Within r²SCAN+rVV10, Si_Ga at the 180° (21-30) domain wall in wurtzite GaN (kinked IDB*, kink spacing 2½ cells, migrating by kink motion, charge state +1, one defect per 87 Å² of wall) is found to have a shortest bond length of Si at its most favorable position at the domain wall of 1.76 angstrom, a Bader partial charge of the silicon atom at its most favorable site at the domain wall of 3.15 e, a shortest silicon bond in the energetically preferred domain of 1.78 angstrom and a Bader charge of Si in its preferred domain of 3.14 e.

(Si_Al, C_N) defect pair at the 180° domain wall parallel to (21-30) in hexagonal wurtzite AlN (kinked IDB*, kink spacing 2½ cells, migrating by kink motion, charge state 0, defect at fractional coordinates (0.333, 0.667, 0) and (0.333, 0.667, -0.5) of the nonpolar parent cell, one defect per 82 Å² of wall) was studied in r²SCAN+rVV10, where its shortest bond length of Si at its most favorable position at the domain wall equals 1.78 angstrom, its Bader partial charge of the silicon atom at its most favorable site at the domain wall equals 3.10 e, its shortest bond length of C at its most favorable position at the domain wall equals 1.78 angstrom, its Bader partial charge of the carbon atom at its most favorable site at the domain wall equals -3.06 e, its shortest silicon bond in the energetically preferred domain equals 1.79 angstrom and its Bader charge of Si in its preferred domain equals 3.08 e.